1. LuCu$_{4}$Al$_{8}$ (space group I4/mmm), r2SCAN-optimized geometry: PBEsol + Boltzmann transport with a constant mean free path (remark: not checked against measurements) [ρ(B) − ρ(0)]/ρ(0) (orbital, B ⊥ J, mean of three axes, Bλ = 100 T nm) 4.1 %, [ρ(B) − ρ(0)]/ρ(0) (orbital, B ⊥ J, mean of three axes, Bλ = 1000 T nm) 89 %, longitudinal Lorentz-force magnetoresistance Δρ/ρ$_{0}$ (three-axis mean, B × mean free path = 100 T nm) 2.1 %, longitudinal Lorentz-force magnetoresistance Δρ/ρ$_{0}$ (three-axis mean, B × mean free path = 1000 T nm) 30 %
2. SrNiSn$_{3}$ (space group I4mm), r2SCAN-optimized geometry: r²SCAN + Boltzmann transport with a constant mean free path (remark: not checked against measurements) [ρ(B) − ρ(0)]/ρ(0) (orbital, B ⊥ J, mean of three axes, Bλ = 100 T nm) 2.4 %, [ρ(B) − ρ(0)]/ρ(0) (orbital, B ⊥ J, mean of three axes, Bλ = 1000 T nm) 51 %, longitudinal Lorentz-force magnetoresistance Δρ/ρ$_{0}$ (three-axis mean, B × mean free path = 100 T nm) 1.6 %, longitudinal Lorentz-force magnetoresistance Δρ/ρ$_{0}$ (three-axis mean, B × mean free path = 1000 T nm) 23 %
3. CaRh$_{3}$B$_{2}$ (space group P6/mmm), r2SCAN-optimized geometry: LAK + Boltzmann transport with a constant mean free path (remark: not checked against measurements) [ρ(B) − ρ(0)]/ρ(0) (orbital, B ⊥ J, mean of three axes, Bλ = 100 T nm) 1.7 %, [ρ(B) − ρ(0)]/ρ(0) (orbital, B ⊥ J, mean of three axes, Bλ = 1000 T nm) 47 %, longitudinal Lorentz-force magnetoresistance Δρ/ρ$_{0}$ (three-axis mean, B × mean free path = 100 T nm) 0.33 %, longitudinal Lorentz-force magnetoresistance Δρ/ρ$_{0}$ (three-axis mean, B × mean free path = 1000 T nm) 8.9 %
4. HfPtAl (space group P$\bar{6}$2m), r2SCAN-optimized geometry: HSE06 + Boltzmann transport with a constant mean free path (remark: not checked against measurements) [ρ(B) − ρ(0)]/ρ(0) (orbital, B ⊥ J, mean of three axes, Bλ = 100 T nm) 0.82 %, [ρ(B) − ρ(0)]/ρ(0) (orbital, B ⊥ J, mean of three axes, Bλ = 1000 T nm) 27 %, longitudinal Lorentz-force magnetoresistance Δρ/ρ$_{0}$ (three-axis mean, B × mean free path = 100 T nm) 0.43 %, longitudinal Lorentz-force magnetoresistance Δρ/ρ$_{0}$ (three-axis mean, B × mean free path = 1000 T nm) 10 %
5. HfCoP (space group Pnma), DFT-r2SCAN optimised structure, b$_{0}$ < a$_{0}$ < c$_{0}$: HSE06 + Boltzmann transport with a constant mean free path (remark: not checked against measurements; its Fermi surface is small, so slight doping could change this greatly) [ρ(B) − ρ(0)]/ρ(0) (orbital, B ⊥ J, mean of three axes, Bλ = 100 T nm) 5.7 %, [ρ(B) − ρ(0)]/ρ(0) (orbital, B ⊥ J, mean of three axes, Bλ = 1000 T nm) 210 %, longitudinal Lorentz-force magnetoresistance Δρ/ρ$_{0}$ (three-axis mean, B × mean free path = 100 T nm) 0.90 %, longitudinal Lorentz-force magnetoresistance Δρ/ρ$_{0}$ (three-axis mean, B × mean free path = 1000 T nm) 15 %
6. fluorite-type ScH$_{2}$, r2SCAN-optimized geometry: r²SCAN + Boltzmann transport with a constant mean free path (remark: not checked against measurements) [ρ(B) − ρ(0)]/ρ(0) (orbital, B ⊥ J, mean of three axes, Bλ = 100 T nm) 0.047 %, [ρ(B) − ρ(0)]/ρ(0) (orbital, B ⊥ J, mean of three axes, Bλ = 1000 T nm) 4.2 %, longitudinal Lorentz-force magnetoresistance Δρ/ρ$_{0}$ (three-axis mean, B × mean free path = 100 T nm) 0.057 %, longitudinal Lorentz-force magnetoresistance Δρ/ρ$_{0}$ (three-axis mean, B × mean free path = 1000 T nm) 4.9 %
7. Ga (space group Cmcm), r2SCAN structure, axes a < c < b: PBEsol + Boltzmann transport with a constant mean free path (remark: not checked against measurements; the lattice has imaginary phonons at 295 K in one or more functionals) [ρ(B) − ρ(0)]/ρ(0) (orbital, B ⊥ J, mean of three axes, Bλ = 100 T nm) 0.95 %, [ρ(B) − ρ(0)]/ρ(0) (orbital, B ⊥ J, mean of three axes, Bλ = 1000 T nm) 26 %, longitudinal Lorentz-force magnetoresistance Δρ/ρ$_{0}$ (three-axis mean, B × mean free path = 100 T nm) 0.45 %, longitudinal Lorentz-force magnetoresistance Δρ/ρ$_{0}$ (three-axis mean, B × mean free path = 1000 T nm) 10 %
8. Heusler Cu$_{2}$ScAl, r2SCAN-optimized geometry: HSE06 + Boltzmann transport with a constant mean free path (remark: not checked against measurements) [ρ(B) − ρ(0)]/ρ(0) (orbital, B ⊥ J, mean of three axes, Bλ = 100 T nm) 0.70 %, [ρ(B) − ρ(0)]/ρ(0) (orbital, B ⊥ J, mean of three axes, Bλ = 1000 T nm) 40 %, longitudinal Lorentz-force magnetoresistance Δρ/ρ$_{0}$ (three-axis mean, B × mean free path = 100 T nm) 0.19 %, longitudinal Lorentz-force magnetoresistance Δρ/ρ$_{0}$ (three-axis mean, B × mean free path = 1000 T nm) 3.8 %
9. YCd$_{3}$ (space group Fm$\bar{3}$m), r2SCAN-optimized geometry: PBEsol + Boltzmann transport with a constant mean free path (remark: not checked against measurements) [ρ(B) − ρ(0)]/ρ(0) (orbital, B ⊥ J, mean of three axes, Bλ = 100 T nm) 0.37 %, [ρ(B) − ρ(0)]/ρ(0) (orbital, B ⊥ J, mean of three axes, Bλ = 1000 T nm) 12 %, longitudinal Lorentz-force magnetoresistance Δρ/ρ$_{0}$ (three-axis mean, B × mean free path = 100 T nm) 0.38 %, longitudinal Lorentz-force magnetoresistance Δρ/ρ$_{0}$ (three-axis mean, B × mean free path = 1000 T nm) 12 %
10. Hf$_{3}$Te$_{2}$ (space group I4/mmm), r2SCAN-optimized geometry: r²SCAN + SOC + Boltzmann transport with a constant mean free path (remark: not checked against measurements; without dispersion, so weakly bound layers or chains may lie too far apart) [ρ(B) − ρ(0)]/ρ(0) (orbital, B ⊥ J, mean of three axes, Bλ = 100 T nm) 1.0 %, [ρ(B) − ρ(0)]/ρ(0) (orbital, B ⊥ J, mean of three axes, Bλ = 1000 T nm) 41 %, longitudinal Lorentz-force magnetoresistance Δρ/ρ$_{0}$ (three-axis mean, B × mean free path = 100 T nm) 0.38 %, longitudinal Lorentz-force magnetoresistance Δρ/ρ$_{0}$ (three-axis mean, B × mean free path = 1000 T nm) 15 %
11. BaMgGe (space group P4/nmm), r2SCAN-optimized geometry: PBEsol + Boltzmann transport with a constant mean free path (remark: not checked against measurements) [ρ(B) − ρ(0)]/ρ(0) (orbital, B ⊥ J, mean of three axes, Bλ = 100 T nm) 3.3 %, [ρ(B) − ρ(0)]/ρ(0) (orbital, B ⊥ J, mean of three axes, Bλ = 1000 T nm) 91 %, longitudinal Lorentz-force magnetoresistance Δρ/ρ$_{0}$ (three-axis mean, B × mean free path = 100 T nm) 1.1 %, longitudinal Lorentz-force magnetoresistance Δρ/ρ$_{0}$ (three-axis mean, B × mean free path = 1000 T nm) 13 %
12. YRhIn (space group P-62m), r2SCAN structure: PBEsol + Boltzmann transport with a constant mean free path (remark: not checked against measurements) [ρ(B) − ρ(0)]/ρ(0) (orbital, B ⊥ J, mean of three axes, Bλ = 100 T nm) 3.3 %, [ρ(B) − ρ(0)]/ρ(0) (orbital, B ⊥ J, mean of three axes, Bλ = 1000 T nm) 60 %, longitudinal Lorentz-force magnetoresistance Δρ/ρ$_{0}$ (three-axis mean, B × mean free path = 100 T nm) 2.0 %, longitudinal Lorentz-force magnetoresistance Δρ/ρ$_{0}$ (three-axis mean, B × mean free path = 1000 T nm) 32 %
13. BaNi$_{2}$Al$_{9}$ (space group P6/mmm), r2SCAN-optimized geometry: HSE06 + Boltzmann transport with a constant mean free path (remark: not checked against measurements) [ρ(B) − ρ(0)]/ρ(0) (orbital, B ⊥ J, mean of three axes, Bλ = 100 T nm) 2.5 %, [ρ(B) − ρ(0)]/ρ(0) (orbital, B ⊥ J, mean of three axes, Bλ = 1000 T nm) 54 %, longitudinal Lorentz-force magnetoresistance Δρ/ρ$_{0}$ (three-axis mean, B × mean free path = 100 T nm) 1.1 %, longitudinal Lorentz-force magnetoresistance Δρ/ρ$_{0}$ (three-axis mean, B × mean free path = 1000 T nm) 20 %
14. NiGa$_{5}$ (space group I4/mcm), r2SCAN-optimized geometry: LAK + Boltzmann transport with a constant mean free path (remark: not checked against measurements) [ρ(B) − ρ(0)]/ρ(0) (orbital, B ⊥ J, mean of three axes, Bλ = 100 T nm) 4.2 %, [ρ(B) − ρ(0)]/ρ(0) (orbital, B ⊥ J, mean of three axes, Bλ = 1000 T nm) 110 %, longitudinal Lorentz-force magnetoresistance Δρ/ρ$_{0}$ (three-axis mean, B × mean free path = 100 T nm) 2.3 %, longitudinal Lorentz-force magnetoresistance Δρ/ρ$_{0}$ (three-axis mean, B × mean free path = 1000 T nm) 34 %
15. CaCu (space group P21/m), r2SCAN structure, axes b < a < c: LAK + Boltzmann transport with a constant mean free path (remark: not checked against measurements) [ρ(B) − ρ(0)]/ρ(0) (orbital, B ⊥ J, mean of three axes, Bλ = 100 T nm) 5.3 %, [ρ(B) − ρ(0)]/ρ(0) (orbital, B ⊥ J, mean of three axes, Bλ = 1000 T nm) 88 %, longitudinal Lorentz-force magnetoresistance Δρ/ρ$_{0}$ (three-axis mean, B × mean free path = 100 T nm) 2.0 %, longitudinal Lorentz-force magnetoresistance Δρ/ρ$_{0}$ (three-axis mean, B × mean free path = 1000 T nm) 21 %
16. Lu$_{5}$Pt$_{3}$ (space group P6$_{3}$/mcm), r2SCAN-optimized geometry: PBEsol + Boltzmann transport with a constant mean free path (remark: not checked against measurements) [ρ(B) − ρ(0)]/ρ(0) (orbital, B ⊥ J, mean of three axes, Bλ = 100 T nm) 2.6 %, [ρ(B) − ρ(0)]/ρ(0) (orbital, B ⊥ J, mean of three axes, Bλ = 1000 T nm) 65 %, longitudinal Lorentz-force magnetoresistance Δρ/ρ$_{0}$ (three-axis mean, B × mean free path = 100 T nm) 1.2 %, longitudinal Lorentz-force magnetoresistance Δρ/ρ$_{0}$ (three-axis mean, B × mean free path = 1000 T nm) 25 %
17. PbTaS$_{2}$ (space group P6$_{3}$/mmc), r2SCAN-optimized geometry: PBEsol + Boltzmann transport with a constant mean free path (remark: not checked against measurements) [ρ(B) − ρ(0)]/ρ(0) (orbital, B ⊥ J, mean of three axes, Bλ = 100 T nm) 0.97 %, [ρ(B) − ρ(0)]/ρ(0) (orbital, B ⊥ J, mean of three axes, Bλ = 1000 T nm) 20 %, longitudinal Lorentz-force magnetoresistance Δρ/ρ$_{0}$ (three-axis mean, B × mean free path = 100 T nm) 0.44 %, longitudinal Lorentz-force magnetoresistance Δρ/ρ$_{0}$ (three-axis mean, B × mean free path = 1000 T nm) 5.6 %
18. LuCu$_{2}$Si$_{2}$ (space group I4/mmm), r2SCAN-optimized geometry: LAK + Boltzmann transport with a constant mean free path (remark: not checked against measurements) [ρ(B) − ρ(0)]/ρ(0) (orbital, B ⊥ J, mean of three axes, Bλ = 100 T nm) 0.41 %, [ρ(B) − ρ(0)]/ρ(0) (orbital, B ⊥ J, mean of three axes, Bλ = 1000 T nm) 18 %, longitudinal Lorentz-force magnetoresistance Δρ/ρ$_{0}$ (three-axis mean, B × mean free path = 100 T nm) 0.16 %, longitudinal Lorentz-force magnetoresistance Δρ/ρ$_{0}$ (three-axis mean, B × mean free path = 1000 T nm) 8.9 %
19. Li$_{2}$AuBi (space group F$\bar{4}$3m), r2SCAN-optimized geometry: PBEsol + Boltzmann transport with a constant mean free path (remark: not checked against measurements; the lattice has imaginary phonons at 295 K in one or more functionals) [ρ(B) − ρ(0)]/ρ(0) (orbital, B ⊥ J, mean of three axes, Bλ = 100 T nm) 3.3 %, [ρ(B) − ρ(0)]/ρ(0) (orbital, B ⊥ J, mean of three axes, Bλ = 1000 T nm) 93 %, longitudinal Lorentz-force magnetoresistance Δρ/ρ$_{0}$ (three-axis mean, B × mean free path = 100 T nm) 3.2 %, longitudinal Lorentz-force magnetoresistance Δρ/ρ$_{0}$ (three-axis mean, B × mean free path = 1000 T nm) 63 %
20. Al$_{8}$Mo$_{3}$ (space group C2/m), DFT-r2SCAN optimised structure, b$_{0}$ < a$_{0}$ < c$_{0}$: r²SCAN + SOC + Boltzmann transport with a constant mean free path (remark: not checked against measurements; its Fermi surface is small, so slight doping could change this greatly; it has a gap, or nearly one, in some functional, so may be no metal) [ρ(B) − ρ(0)]/ρ(0) (orbital, B ⊥ J, mean of three axes, Bλ = 100 T nm) 3.6 %, [ρ(B) − ρ(0)]/ρ(0) (orbital, B ⊥ J, mean of three axes, Bλ = 1000 T nm) 190 %, longitudinal Lorentz-force magnetoresistance Δρ/ρ$_{0}$ (three-axis mean, B × mean free path = 100 T nm) 0.58 %, longitudinal Lorentz-force magnetoresistance Δρ/ρ$_{0}$ (three-axis mean, B × mean free path = 1000 T nm) 4.9 %
21. Ca$_{2}$SnGe$_{2}$ (space group P4/mbm), r2SCAN-optimized geometry: LAK + Boltzmann transport with a constant mean free path (remark: not checked against measurements) [ρ(B) − ρ(0)]/ρ(0) (orbital, B ⊥ J, mean of three axes, Bλ = 100 T nm) 2.0 %, [ρ(B) − ρ(0)]/ρ(0) (orbital, B ⊥ J, mean of three axes, Bλ = 1000 T nm) 47 %, longitudinal Lorentz-force magnetoresistance Δρ/ρ$_{0}$ (three-axis mean, B × mean free path = 100 T nm) 0.66 %, longitudinal Lorentz-force magnetoresistance Δρ/ρ$_{0}$ (three-axis mean, B × mean free path = 1000 T nm) 14 %
22. Nb$_{5}$Ni$_{4}$P$_{4}$ (space group I4/m), r2SCAN-optimized geometry: PBEsol + Boltzmann transport with a constant mean free path (remark: not checked against measurements) [ρ(B) − ρ(0)]/ρ(0) (orbital, B ⊥ J, mean of three axes, Bλ = 100 T nm) 2.7 %, [ρ(B) − ρ(0)]/ρ(0) (orbital, B ⊥ J, mean of three axes, Bλ = 1000 T nm) 66 %, longitudinal Lorentz-force magnetoresistance Δρ/ρ$_{0}$ (three-axis mean, B × mean free path = 100 T nm) 1.3 %, longitudinal Lorentz-force magnetoresistance Δρ/ρ$_{0}$ (three-axis mean, B × mean free path = 1000 T nm) 25 %
23. rutile NbO$_{2}$, r2SCAN-optimized geometry: LAK + Boltzmann transport with a constant mean free path (remark: not checked against measurements; the lattice has imaginary phonons at 295 K in one or more functionals) [ρ(B) − ρ(0)]/ρ(0) (orbital, B ⊥ J, mean of three axes, Bλ = 100 T nm) 0.20 %, [ρ(B) − ρ(0)]/ρ(0) (orbital, B ⊥ J, mean of three axes, Bλ = 1000 T nm) 12 %, longitudinal Lorentz-force magnetoresistance Δρ/ρ$_{0}$ (three-axis mean, B × mean free path = 100 T nm) 0.16 %, longitudinal Lorentz-force magnetoresistance Δρ/ρ$_{0}$ (three-axis mean, B × mean free path = 1000 T nm) 7.5 %
24. Nb$_{4}$B$_{3}$C$_{2}$ (space group Cmcm), r2SCAN-optimized geometry with lattice parameters c < a < b: LAK + Boltzmann transport with a constant mean free path (remark: not checked against measurements) [ρ(B) − ρ(0)]/ρ(0) (orbital, B ⊥ J, mean of three axes, Bλ = 100 T nm) 4.5 %, [ρ(B) − ρ(0)]/ρ(0) (orbital, B ⊥ J, mean of three axes, Bλ = 1000 T nm) 90 %, longitudinal Lorentz-force magnetoresistance Δρ/ρ$_{0}$ (three-axis mean, B × mean free path = 100 T nm) 2.2 %, longitudinal Lorentz-force magnetoresistance Δρ/ρ$_{0}$ (three-axis mean, B × mean free path = 1000 T nm) 22 %